Calculated properties

At the PET-OMat-S (machine-learned potential) level, D022 tantalum trialuminide (I4/mmm) ([001] axis strained uniaxially by -1%) (remark: without LO-TO splitting) shows a highest Γ-point phonon frequency of 347 cm^-1.
According to PBEsol, Pt5Rh3 (I4/mmm) ((001)-plane biaxial strain: +1%) has a mean atomic volume of 14.6 A^3/atom.
According to r2SCAN, SiGe (P6_3/mmc) has an average v_F of 12.16 10⁵ m/s.
According to MS2, a sheet of MoReSe4 has an electron work function of 4.46 eV.
At the PBEsol level, Sr4RhSbO8 (C2/m) (remark: doubtful) shows a DOS near E_F (about ±0.4 eV) of 0.129 states/eV per atom.
At the PET-OMAD-S (machine-learned potential) level, Hg7ZnSe3Te5 (R3m) ((0001)-plane biaxial strain: +0.75%) shows a mean atomic volume of 31.9 A^3/atom.
At the r2SCAN level, PbZrO3 (PZO) (Amm2) ([010] axis strained uniaxially by -2%) shows a d_max from Pb to its first coordination shell of 2.650 Å and a mean lateral strain ε_lat of 0.670 %.
According to PBEsol, KLaC2O6 (Cm) ((001)-plane biaxial strain: -1.5%) has a unit cell dimension a of 6.270 Å, a unit-cell parameter b of 5.103 Å, a lattice parameter c of 8.449 Å, a calculated density of 3.762 g cm⁻³, an average nearest-neighbor distance ⟨d_NN⟩ of 1.541 Å and a shortest center-to-vertex distance in the C coordination polyhedron of 1.251 Å.
According to PBE, TaIrAl2 (I-4m2) (keeping the TaNiAl2 lattice) has a DOS at E_F of 0.536 states/eV per atom and an average v_F of 3.633 10⁵ m/s.
According to MEAM (force field), Mn2FeCo (Immm) ((001)-plane biaxial strain: +0.8%) has a mean atomic volume of 11.9 A^3/atom.
According to HSE06@PBE, Ge6SiO8 (P63mc) has a calculated band gap of 3.57 eV.
According to LDA, HfWS3Se (P3m1) has a DOS at E_F of 0.236 states/eV per atom.
According to PBE, GaSb2 (Pa-3) has a calculated density of 6.392 g cm⁻³, an average nearest-neighbor distance ⟨d_NN⟩ of 2.862 Å, a unit cell dimension a of 6.879 Å and a mean distance d_avg of the 6 nearest atoms from the Ga site of 2.862 Å.
According to PBEsol, PdAu (Pm-3m) has a calculated density of 15.94 g cm⁻³, an average nearest-neighbor distance ⟨d_NN⟩ of 2.738 Å, a unit cell dimension a of 3.162 Å and a mean distance d_avg of the 8 nearest atoms from the Au site of 2.738 Å.
At the PET-MAD-S 1.6 (machine-learned potential) level, a 2D sheet of PtSe2 (platinum diselenide) shows a min. optical phonon freq. at Γ (imag. as negative) of 162.3 cm^-1.
At the PBEsol level, Ba2Fe4S3Se3 (Amm2) (remark: doubtful) shows an enthalpy of formation of -0.93 eV atom⁻¹.
According to r2SCAN, Ni3Cu3Sn2 (R3m) (pressurized to 1.5 GPa) has a DOS near E_F (about ±0.2 eV) of 0.429 states/eV per atom.
According to PBE, Sr2LaRuO6 (R-3) (+1.5% biaxial strain in the (11-20) plane) (remark: doubtful) has an average electron effective mass of 0.83 m_e.
At the PBE level, Mg3CdZn2Te6 (P3m1) shows an enthalpy of formation of -0.65 eV atom⁻¹.
According to PBE, BiFeO3 (BFO) (R3c) (nonmagnetic calculation) (remark: doubtful: it includes the strain energy of another functional's geometry) has a ΔE relative to the FM-initialized calculation of 425.5 meV per Fe atom.
At the PBE+D3(BJ) level, Ge2CO2 (I-4m2) ((001)-plane biaxial strain: -1%) shows a static dielectric constant of 8.8.
According to PBE, rock salt lead(II) selenide ((111)-plane biaxial strain: -2%) has a strain energy per atom of 5.446 meV atom⁻¹ and a mean in-plane normal stress in the tension-positive convention of -1.461 GPa.
According to PBEsol, CsGaRe2O6 (P4/mmm) ((001)-plane biaxial strain: -3%) has a unit cell dimension a of 5.750 Å, a lattice parameter c of 3.836 Å, a calculated density of 8.784 g cm⁻³, an average nearest-neighbor distance ⟨d_NN⟩ of 1.984 Å, a shortest center-to-vertex distance in the Ga coordination polyhedron of 1.859 Å and a d_max from Ga to its first coordination shell of 1.859 Å.
According to PBE, Mg2ZnS3 (P3m1) has a mean atomic volume of 22.1 A^3/atom.
According to optB88-vdW, CuBiO2 (P4mm) has a mean atomic volume of 14.6 A^3/atom.
According to PET-MAD-S 1.6 (machine-learned potential), B4SbAs3 (P-43m) has a Hill-averaged shear modulus G_H of 108.3 GPa, a Young's modulus (Voigt–Reuss–Hill average) of 251.3 GPa, an elastic constant C11 of 233.0 GPa, an elastic constant C12 of 68.58 GPa, an elastic constant C44 of 130.2 GPa and a Poisson's ratio (Voigt–Reuss–Hill average) of 0.161.
According to PBE, WMo (R3) has a unit cell dimension a of 7.155 Å, a lattice parameter c of 8.760 Å, a calculated density of 14.35 g cm⁻³, an average nearest-neighbor distance ⟨d_NN⟩ of 2.603 Å, a shortest center-to-vertex distance in the W coordination polyhedron of 2.528 Å and a d_max from W to its first coordination shell of 3.106 Å.
According to PBEsol, Co2Pt2GaGe (P-6m2) has a calculated density of 13.40 g cm⁻³, an average nearest-neighbor distance ⟨d_NN⟩ of 2.490 Å, a unit cell dimension a of 4.217 Å, a lattice parameter c of 5.231 Å and a mean distance d_avg of the 11 nearest atoms from the Ga site of 2.645 Å.
At the AM05 level, ZrMoSi (P-62m) shows a calculated band gap of 0.00 eV.
At the r2SCAN level, CrMoC2 (P4/mmm) shows a bulk modulus B_0 of 298 GPa.
According to PBEsol, Ga3AsSb2 (Imm2) has a mean atomic volume of 26.6 A^3/atom.
At the PBE level, AlSn (P-6m2) ([0001] axis strained uniaxially by -3%) (remark: doubtful) shows a strain energy per atom of 7.956 meV atom⁻¹.